DFT results

crystal & case & method & remark & enthalpy at 298 K relative to the separated reactants [kJ/mol] \\
\hline
the reactant complex of the gas-phase abstraction Pt(CH3)2(cod) + O → Pt(cyclo[CH2CH2CHCHCH2CHCHCH])(CH3)2 + OH & triplet; cod: 1,5-cyclooctadiene & PBE0-D3(BJ)//ωB97X-D3(BJ) & not checked against measurements & -75.8 \\
reactant adduct in the vapor-phase protolysis step RhF$_{6}$ + HCl → RhClF$_{5}$ + HF & quartet electronic state & r2SCAN-D4//ωB97X-D3(BJ) & not checked against measurements & 43.7 \\
initial complex of RuHF$_{4}$ with BH$_{3}$ on the gas-phase ligand-exchange pathway to RuH$_{2}$F$_{3}$ + BH$_{2}$F & quartet electronic state & PW6B95-D3(BJ)//ωB97X-D3(BJ) & not checked against measurements & -49.5 \\
reactant complex of the gas-phase oxidative addition TaHCp2 + SiH4 → TaH2(SiH3)Cp2 & triplet multiplicity & PBE0-D3(BJ)//ωB97X-D3(BJ) & not checked against measurements; strong spin-orbit coupling is left out & -10.8 \\
reactant complex of the gas-phase protolysis TiCpCl3 + N2H4 → Ti(NH2NH)CpCl2 + HCl & 2S+1 = 1 & PW6B95-D3(BJ)//ωB97X-D3(BJ) & not checked against measurements & -53.0 \\
an intermediate of the gas-phase ligand exchange W(CH3)3F3 + Al(CH3)3 → W(CH3)4F2 + Al(CH3)2F & singlet, with both the old and the new bonds & r2SCAN-D4//ωB97X-D3(BJ) & not checked against measurements & -80.5 \\
the product complex of the gas-phase protolysis Sb(N(CH3)2)3 + CH3OH → Sb(N(CH3)2)2(CH3O) + HN(CH3)2 & singlet & r2SCAN-D4//ωB97X-D3(BJ) & not checked against measurements & -62.8 \\
gas-phase MoH(O)$_{2}$I + SiH$_{4}$ ligand-exchange product complex before dissociation into MoH$_{2}$(O)$_{2}$ and SiH$_{3}$I & 2S+1 = 1 & r2SCAN-D4//ωB97X-D3(BJ) & not checked against measurements & 33.4 \\
intermediate of the gas-phase ligand exchange Ta((CH3)3CN)(N(CH3)2)3 + SiH2Cl2 → Ta((CH3)3CN)(N(CH3)2)2Cl + SiH2ClN(CH3)2 & 2S+1 = 1, both reactant-side and product-side bonds present & PBE0-D3(BJ)//ωB97X-D3(BJ) & not checked against measurements & -42.1 \\
ligand-transfer intermediate in the gas-phase reaction WHF$_{5}$ + AlH$_{3}$ → WH$_{2}$F$_{4}$ + AlH$_{2}$F & 2S+1 = 1, both reactant-side and product-side bonds present & PW6B95-D3(BJ)//ωB97X-D3(BJ) & not checked against measurements & -176.4 \\
reactant complex of the gas-phase insertion Ti(N(CH3)2)2Cl2 + SiF2 → Ti(N(CH3)2)2(SiClF2)Cl & 2S+1 = 1 & r2SCAN-D4//ωB97X-D3(BJ) & not checked against measurements & -38.2 \\
intermediate of the gas-phase protolysis Ir(hfac)(CO)2 + N2H4 → Ir(NH2NH)(CO)2 + Hhfac & singlet, whose only reacting bonds are the old H-N and the new Ir-N; Hhfac: hexafluoroacetylacetone (enol), hfac: hexafluoroacetylacetonate & ωB97M-V//ωB97X-D3(BJ) & not checked against measurements & 21.4 \\
the product complex of the gas-phase protolysis Ta((CH3)3CN)(N(CH3)2)3 + HCOOH → Ta((CH3)3CN)(N(CH3)2)2(HCOO) + HN(CH3)2 & singlet & PW6B95-D3(BJ)//ωB97X-D3(BJ) & not checked against measurements & -158.6 \\
reactant complex of the gas-phase abstraction Co(tmeda)Cl2 + OH → Co(CH3N(CH3)CH2CHN(CH3)CH3)Cl2 + H2O & triplet; tmeda: tetramethylethylenediamine & PBE0-D3(BJ)//ωB97X-D3(BJ) & not checked against measurements; spin-contaminated & -120.3 \\
reactant adduct in the vapor-phase protolysis step Ni(OH)Cl + H$_{2}$O → Ni(OH)$_{2}$ + HCl & triplet multiplicity & PW6B95-D3(BJ)//ωB97X-D3(BJ) & not checked against measurements & -69.8 \\
the reactant complex of the gas-phase protolysis MoH2(EtCp)2 + CH3OH → MoH(CH3O)(EtCp)2 + H2 & singlet & ωB97M-V//ωB97X-D3(BJ) & not checked against measurements & -30.8 \\
reactant complex of the gas-phase protolysis Pt(MeCp)(CH3)F2 + HF → Pt(MeCp)F3 + CH4 & 2S+1 = 1 & ωB97M-V//ωB97X-D3(BJ) & not checked against measurements & -67.0 \\
reactant complex of the gas-phase ligand exchange Ni(acac)2 + SiCl4 → Ni(acac)Cl + SiCl3OC(CH3)(CHC(CH3)(O)) & triplet; acac: acetylacetonate & ωB97M-V//ωB97X-D3(BJ) & not checked against measurements; a ground state's spin is unsure & -25.5 \\
reactant complex for gas-phase oxidative addition of SiH$_{2}$Cl$_{2}$ to Mo(C$_{6}$H$_{6}$)(CO)$_{2}$ to give Mo(SiH$_{2}$Cl)(C$_{6}$H$_{6}$)Cl(CO)$_{2}$ & 2S+1 = 1 & PW6B95-D3(BJ)//ωB97X-D3(BJ) & not checked against measurements & -164.4 \\
product complex of the gas-phase abstraction Cu(iPr-amd) + O → Cu(CH3CH(CH2)NC(CH3)NCH(CH3)CH3) + OH & triplet; iPr-amd: N,N'-diisopropylacetamidinate & PW6B95-D3(BJ)//ωB97X-D3(BJ) & not checked against measurements & -287.6 \\
complex formed by MoBr$_{4}$ and SiH$_{3}$N(CH$_{3}$)$_{2}$ in the gas phase before they exchange ligands to produce Mo(N(CH$_{3}$)$_{2}$)Br$_{3}$ and SiH$_{3}$Br & triplet multiplicity & ωB97M-V//ωB97X-D3(BJ) & not checked against measurements & -78.5 \\
gas-phase RuHCl$_{3}$ + SiH$_{4}$ ligand-exchange product complex before dissociation into RuH$_{2}$Cl$_{2}$ and SiH$_{3}$Cl & 2S+1 = 1 & r2SCAN-D4//ωB97X-D3(BJ) & not checked against measurements; a ground state's spin is unsure & -135.2 \\
an intermediate of the gas-phase ligand exchange NbH3Cp2 + Al(CH3)3 → NbH3(CH3)Cp + Al(CH3)2Cp & singlet, with both the old and the new bonds & ωB97M-V//ωB97X-D3(BJ) & not checked against measurements & 116.4 \\
intermediate of the gas-phase reaction Mo(N(CH3)2)4 + cyclo[OSiH2OSiH2] → Mo(OSiH2OSiH2N(CH3)2)(N(CH3)2)3 & singlet, with both the old and the new bonds; second reactant: a molecular model of a siloxane ring of two Si; surface modeled: silica & r2SCAN-D4//ωB97X-D3(BJ) (ωB97X-V for some structures) & not checked against measurements & -77.7 \\
reactant adduct in the vapor-phase protolysis step ReCl$_{5}$ + H$_{2}$O$_{2}$ → Re(OOH)Cl$_{4}$ + HCl & triplet multiplicity & r2SCAN-D4//ωB97X-D3(BJ) & not checked against measurements; strong spin-orbit coupling is left out & -58.1 \\
reactant complex of the gas-phase ligand exchange Ni(acac)2 + AlI3 → Ni(acac)I + Al(acac)I2 & triplet; acac: acetylacetonate & PBE0-D3(BJ)//ωB97X-D3(BJ) & not checked against measurements; a ground state's spin is unsure & -126.4 \\
the reactant complex of the gas-phase protolysis Ti(CH3O)3Cl + CH3OH → Ti(CH3O)4 + HCl & singlet & r2SCAN-D4//ωB97X-D3(BJ) & not checked against measurements & -43.5 \\
gas-phase PtH$_{3}$F$_{3}$ + AlH$_{3}$ ligand-exchange product complex before dissociation into PtH$_{4}$F$_{2}$ and AlH$_{2}$F & triplet multiplicity & PBE0-D3(BJ)//ωB97X-D3(BJ) & not checked against measurements; a species has a lower, rearranged form; strong spin-orbit coupling is left out & -647.8 \\
gas-phase GeCl$_{3}$CH$_{2}$CH$_{3}$ + Zn(C$_{2}$H$_{5}$)$_{2}$ ligand-exchange product complex before dissociation into GeCl$_{2}$(CH$_{2}$CH$_{3}$)$_{2}$ and Zn(C$_{2}$H$_{5}$)Cl & 2S+1 = 1 & ωB97M-V//ωB97X-D3(BJ) & not checked against measurements & -136.2 \\
reactant adduct in the vapor-phase protolysis step VOCl$_{3}$ + N$_{2}$H$_{4}$ → VO(NH$_{2}$NH)Cl$_{2}$ + HCl & 2S+1 = 1 & PBE0-D3(BJ)//ωB97X-D3(BJ) & not checked against measurements & -73.3 \\
intermediate of the gas-phase ligand exchange MoCp2Cl2 + Al(CH3)3 → Mo(CH3)Cp2Cl + Al(CH3)2Cl & singlet, whose only reacting bonds are the old Al-C and the new Al-Cl, off the path & PW6B95-D3(BJ)//ωB97X-D3(BJ) & not checked against measurements; spin-contaminated & 9.3 \\
reactant adduct in the vapor-phase protolysis step Ta(CH$_{3}$O)$_{3}$Cl$_{2}$ + CH$_{3}$OH → Ta(CH$_{3}$O)$_{4}$Cl + HCl & 2S+1 = 1 & PBE0-D3(BJ)//ωB97X-D3(BJ) & not checked against measurements & -70.3 \\